CaPb3 (space group Pm-3m), p-type conduction by r2SCAN+SOC (remark: The undoped crystal's own electrons and holes change the coefficient by 10 μV/K or more up to 10²⁰ per cm³ at 300 K, up to 10²¹ at 600 K and up to 10²¹ at 900 K, and the second set's often at heavier doping and lower temperature too. Those values, of which some even have their sign reversed, hang on the overlap, and on giving electrons and holes the same relaxation time. r2SCAN can close a real gap. HSE06 gives these bands no gap) => highest power factor over relaxation time (300 K) 1.9 ×10¹⁰ W/(m K² s), highest power factor over relaxation time (600 K) 5.5 ×10¹⁰ W/(m K² s), highest power factor over relaxation time (900 K) 5.6 ×10¹⁰ W/(m K² s)
TlScSe2 (space group R-3m), holes by r2SCAN+SOC (remark: The undoped crystal's own electrons and holes change the coefficient by 10 μV/K or more up to 10¹⁸ per cm³ at 900 K, and the second set's often at heavier doping and lower temperature too. Those values hang on the gap, and on giving electrons and holes the same relaxation time. r2SCAN usually makes a gap too narrow. HSE06 gives these bands a gap of 0.88 eV) => highest power factor over relaxation time (300 K) 2.7 ×10¹⁰ W/(m K² s), highest power factor over relaxation time (600 K) 7.2 ×10¹⁰ W/(m K² s), highest power factor over relaxation time (900 K) 13 ×10¹⁰ W/(m K² s)
Hf2O5Se2Y2 (space group I4/mmm), p-type conduction by r2SCAN+SOC => highest power factor over relaxation time (300 K) 4.2 ×10¹⁰ W/(m K² s), highest power factor over relaxation time (600 K) 7.6 ×10¹⁰ W/(m K² s), highest power factor over relaxation time (900 K) 12 ×10¹⁰ W/(m K² s)
GeNaO4Y (space group Pnma), negative charge carriers (e⁻) by r2SCAN+SOC => highest power factor over relaxation time (300 K) 2.8 ×10¹⁰ W/(m K² s), highest power factor over relaxation time (600 K) 7.8 ×10¹⁰ W/(m K² s), highest power factor over relaxation time (900 K) 14 ×10¹⁰ W/(m K² s)